Simulation summary

Task: estimate the rev-vdW-DF2 result for an ordered monolayer of the alcohol C12H26O (R-OH → RO* + H*, R = dodecyl, H* on a surface anion) on clean wurtzite ZnO(10-10) slab (1-molecule cell, 2.98 molecules/nm²).
Answer: N_gauche in the tails 0 per cell, average number of bonds to the surface 1 per molecule and bond distance between the adsorbate O and the surface Zn 1.94 angstrom

Q: What does rev-vdW-DF2 give for an ordered monolayer of the thiol C11H25NS (R-SH → RS* + ½ H2, R = 11-aminoundecyl) on clean RuAl(110) (1-molecule cell, 3.99 molecules/nm²) (remark: r2SCAN+rVV10's magnetism here may be an artefact)?
A: The N_gauche in the tails is 0 per cell, the average number of bonds to the surface is 2 per molecule and the mean bond length between adsorbate S and surface Ru is 2.33 angstrom.

Q: What does rev-vdW-DF2 give for an ordered monolayer of the amine C10H6F17N (R-NH2 → RNH2*, R = 1H,1H,2H,2H-perfluorodecyl) on unpassivated (110) face of rutile-structured SnO2 (2-molecule cell, 1.86 molecules/nm²) (remark: sensitive to the slab's thickness)?
A: The N_gauche in the tails is 0 per cell, the average number of bonds to the surface is 1 per molecule and the mean bond length between adsorbate N and surface Sn is 2.28 angstrom.

Task: estimate the rev-vdW-DF2 result for an ordered monolayer of the amine C12H27N (R-NH2 → RNH2*, R = dodecyl) on Ru(10-10) (clean surface) (1-molecule cell, 4.36 molecules/nm²).
Answer: N_gauche in the tails 0 per cell, average number of bonds to the surface 1 per molecule and bond distance between the adsorbate N and the surface Ru 2.22 angstrom

Q: What does rev-vdW-DF2 give for an ordered monolayer of the thiol C6H5F9S (R-SH → RS* + ½ H2, R = 1H,1H,2H,2H-perfluorohexyl) on Rh(111) (clean surface) (2-molecule cell, 3.22 molecules/nm²)?
A: The N_gauche in the tails is 0 per cell, the average number of bonds to the surface is 3 per molecule and the mean bond length between adsorbate S and surface Rh is 2.48 angstrom.

Q: What does rev-vdW-DF2 give for an ordered monolayer of the phosphonic acid C18H39O3P (R-PO(OH)2 → RPO3H* + ½ H2, R = octadecyl) on Cu(110) (clean surface) (2-molecule cell, 4.46 molecules/nm²)?
A: The N_gauche in the tails is 0 per cell, the average number of bonds to the surface is 2.5 per molecule and the mean bond length between adsorbate O and surface Cu is 2.02 angstrom.

Task: estimate the rev-vdW-DF2 result for an ordered monolayer of the thiol C8H18S (R-SH → RS* + H*, R = octyl, H* on a surface anion) on β-Ga2O3, clean (010) surface (1-molecule cell, 1.46 molecules/nm²).
Answer: N_gauche in the tails 0 per cell, average number of bonds to the surface 2 per molecule and mean bond length between adsorbate S and surface Ga 2.39 angstrom

Task: estimate the rev-vdW-DF2 result for an ordered monolayer of the amine C10H6F17N (R-NH2 → RNH2*, R = 1H,1H,2H,2H-perfluorodecyl) on Re(0001) (clean surface) (1-molecule cell, 2.54 molecules/nm²).
Answer: N_gauche in the tails 0 per cell, average number of bonds to the surface 1 per molecule and bond distance between the adsorbate N and the surface Re 2.30 angstrom

Q: What does rev-vdW-DF2 give for an ordered monolayer of the sulfonic acid C8H18O3S (R-SO3H → RSO3* + H*, R = octyl, H* on a surface anion) on α-Al2O3 (surface orientation (1-102), no adsorbates) (1-molecule cell, 4.11 molecules/nm²)?
A: The N_gauche in the tails is 0 per cell, the average number of bonds to the surface is 2 per molecule and the mean bond length between adsorbate O and surface Al is 1.90 angstrom.

Task: estimate the rev-vdW-DF2 result for an ordered monolayer of the amine C18H39N (R-NH2 → RNH2*, R = octadecyl) on unpassivated (110) face of rutile-structured TiO2 (2-molecule cell, 5.23 molecules/nm²) (remark: sensitive to the slab's thickness; not every molecule is bonded to the surface).
Answer: N_gauche in the tails 0 per cell, average number of bonds to the surface 0.5 per molecule and bond distance between the adsorbate N and the surface Ti 2.26 angstrom

Task: estimate the rev-vdW-DF2 result for an ordered monolayer of the sulfonic acid C8H18O3S (R-SO3H → RSO3* + H*, R = octyl, H* on a surface anion) on bare monoclinic ZrO2(001) substrate (1-molecule cell, 3.73 molecules/nm²).
Answer: N_gauche in the tails 0 per cell, average number of bonds to the surface 3 per molecule and mean bond length between adsorbate O and surface Zr 2.39 angstrom

Q: What does rev-vdW-DF2 give for an ordered monolayer of the thiol C18H38S (R-SH → RS* + H*, R = octadecyl, H* on a surface anion) on clean MgO(100) (1-molecule cell, 3.79 molecules/nm²) (remark: protons moved, so the layer isn't quite the equation's product)?
A: The N_gauche in the tails is 0 per cell, the average number of bonds to the surface is 1 per molecule and the bond distance between the adsorbate S and the surface Mg is 2.82 angstrom.

Task: estimate the rev-vdW-DF2 result for an ordered monolayer of the alkyne C6H10 (R-C≡CH → RCC* + ½ H2, R = butyl) on Ir(111) (clean surface) (2-molecule cell, 4.49 molecules/nm²).
Answer: N_gauche in the tails 0 per cell, average number of bonds to the surface 4.5 per molecule and mean bond length between adsorbate C and surface Ir 2.12 angstrom

Q: What does rev-vdW-DF2 give for an ordered monolayer of the carboxylic acid C13H26O2 (R-COOH → RCOO* + H*, R = dodecyl, H* on a surface anion) on clean GaN(10-10) (1-molecule cell, 3.04 molecules/nm²)?
A: The N_gauche in the tails is 0 per cell, the average number of bonds to the surface is 2 per molecule and the mean bond length between adsorbate O and surface Ga is 1.98 angstrom.

Q: What does rev-vdW-DF2 give for an ordered monolayer of the silanetriol C11H26O3Si (O-H* + R-Si(OH)3 → O-Si(OH)2R* + H2O, R = undecyl) on 4H-SiC (0001) bearing a single OH on each uppermost Si atom (1-molecule cell, 4.07 molecules/nm²) (remark: on the hexagonally stacked one of this polytype's two terraces; the silanes aren't cross-linked)?
A: The N_gauche in the tails is 0 per cell, the average number of bonds to the surface is 1 per molecule and the bond distance between the adsorbate Si and the surface O is 1.66 angstrom.

Task: estimate the rev-vdW-DF2 result for an ordered monolayer of the sulfonic acid C18H38O3S (R-SO3H → RSO3* + H*, R = octadecyl, H* on a surface anion) on clean AlN(10-10) (1-molecule cell, 3.24 molecules/nm²).
Answer: N_gauche in the tails 0 per cell, average number of bonds to the surface 2 per molecule and mean bond length between adsorbate O and surface Al 1.89 angstrom

Q: What does rev-vdW-DF2 give for an ordered monolayer of the thiol C12H26S (R-SH → RS* + ½ H2, R = dodecyl) on bare NiAl(110) (3.46 molecules per nm², 2 per cell)?
A: The N_gauche in the tails is 0 per cell, the average number of bonds to the surface is 2 per molecule, the mean bond length between adsorbate S and surface Ni is 2.27 angstrom and the mean bond length between adsorbate S and surface Al is 2.37 angstrom.

Task: estimate the rev-vdW-DF2 result for an ordered monolayer of the amine C12H27N (R-NH2 → RNH2*, R = dodecyl) on clean TiC(100) (2-molecule cell, 4.29 molecules/nm²).
Answer: N_gauche in the tails 0 per cell, average number of bonds to the surface 1 per molecule and mean bond length between adsorbate N and surface Ti 2.36 angstrom